Simulation summary

## amorphous Al2O3 with 7.2 OH per nm², reaction Hf(MeCp)2Me(OMe) → Hf(MeCp)2(OMe)* + Me* (Hf(MeCp)2Me(OMe) = methoxo(methyl)bis(methylcyclopentadienyl)hafnium), 2.22 nm² cell
r2SCAN+rVV10 results
remark: not checked against measurements; one patch of a glass that a learned potential made; other bonds change too; the slab has a lower form
reaction energy (from the separated reactants to the adsorbed products): -0.76 eV

## scission of surface-bound Ti(NH3)F4 into surface-bound TiF4 and NH3 on the N/Ti termination of TiN(100)
rev-vdW-DF2 results
remark: this method puts whole depositions too far uphill
reaction energy (each species adsorbed separately): 0.20 eV

## a-HfO2 with a surface OH coverage of 6.7 per nm², reaction O-H* + WCl5 → O-WCl4* + HCl, 1.19 nm² supercell
optB88-vdW//r2SCAN+rVV10 results
remark: not checked against measurements; one patch of a glass that a learned potential made; other bonds change too
reaction energy (from the separated reactants to the adsorbed products): -2.05 eV
reaction energy (from the separated reactants to the separated products): -1.53 eV
desorption energy of the gaseous product: 0.52 eV

## amorphous Si36N22C28H54 (SiCN:H, [H] = 39 at.%), reaction Si-H + CH3OH → Si-OCH3 + H2 of one molecule with one Si-H bond, for a representative 1.49 Å bond between the Si under attack (bound to 1 H, 2 N, 1 C) and the leaving-group H (bound to 1 Si)
r2SCAN+rVV10 results
remark: this method missed its lab check on reaction energies; the glass is a bond-switching model
reaction energy (from the free gas and the empty glass, with the by-product removed to the gas, negative if favourable): -1.03 eV

## bare Co(0001) surface, reaction [C6H5N]H* + Hf(NMe2)4 → [C6H5N]Hf(NMe2)3* + HNMe2 (Hf(NMe2)4 = tetrakis(dimethylamido)hafnium) at a full inhibitor layer of aniline (bound by aniline → C6H6N* + ½ H2; 2.0 per nm²), 1.47 nm² supercell
optB88-vdW//r2SCAN+rVV10 results
remark: not checked against measurements; the separated products may be too high
reaction energy (from the separated reactants to the separated products): -0.95 eV

## C6H6* → cyclo[CCHCHCHCHCH]* + H* on the W(110) surface
RPBE//rev-vdW-DF2 results
remark: not checked against measurements
reaction energy (each species adsorbed separately): -0.03 eV

## decomposition of surface-bound cyclo[C(C(C)(CH))CCC(CH3)(O)CHCH] to adsorbed cyclo[C(C(C)2)CCC(CH3)(O)CHCH] and adsorbed H over Ru(10-11)
rev-vdW-DF2 results
remark: not checked against measurements
reaction energy (each species adsorbed separately): 0.21 eV

## a-Na2Si2O5, reaction Si-O + H2O → Si-OH + H-O of one molecule with one Si-O bond, one 1.67 Å bond screened for low product energy, nearest neighbours 4 O for the attacked Si and 2 Si plus 1 Na for the leaving O, whose remaining bonds lie 92° and 150° from this one
PBE0-D3(BJ) on r2SCAN+rVV10 geometries results
remark: the same calculation in r2SCAN+rVV10 missed its lab check on reaction energies; a learned potential made the glass; other bonds change too; the search is unsure in glasses with a metal
reaction energy (from the free gas and the empty glass, negative if favourable): -1.34 eV